Computed values

crystal & symmetry & method & remark & formation energy [eV/atom] \\
\hline
cobalt gallium germanide (Co₄Ga₃Ge) & P4/mmm & r2SCAN+rVV10 & - & -0.15 \\
TiPb₂S₃Se₃ & P3m1 & SCAN & doubtful: it includes the strain energy of another functional's geometry & -0.43 \\
Cd₂PCl₂ & C2/m & DFT-PBEsol & - & -0.69 \\
TiSiO₄ & F4̄3m & WC & - & -2.88 \\
cadmium tin sulfide (Cd₄SnS₅) & I4/mmm & rev-vdW-DF2 & - & -0.63 \\
copper aluminum silicide (Cu₂AlSi₂) & P3̄m1 & DFT-HSE06 & - & 0.18 \\
In6WO12 & R-3 & DFT (LDA) & doubtful: it includes the strain energy of another functional's geometry & -2.14 \\
intermetallic Mg₂CdSc₆Hg₃ & Cmmm & DFT (LDA) & doubtful: it includes the strain energy of another functional's geometry & -0.38 \\
Bi₂SO₆ & C2/c & DFT-r2SCAN & - & -1.48 \\
ordered NiSn₁.₂₅Ge₀.₇₅ & P4̄3m & AM05 & - & -0.21 \\
HfTi2S3 & P-62c & DFT-r2SCAN & - & -1.68 \\
intermetallic CdY₂Ag & P4/mmm & DFT (LDA) & - & -0.38 \\